At the DD-PBE0 on HSE06 geometries level, Na on Sr's site next to Sc on Ti's site in tetragonal SrTiO3 (space group I4/mcm) (charge -1, spin 1/2, about C1 symmetry) (remark: this charge is never the stable one; some of the distortion may be the host's own) shows an integrated spin density summed over all Na sites of 0.00 electrons, an integrated spin density summed over all O sites of 1.08 electrons, an integrated spin density summed over all Sc sites of 0.00 electrons, an integrated spin density summed over all Sr sites of -0.01 electrons and an integrated spin density summed over all Ti sites of -0.07 electrons.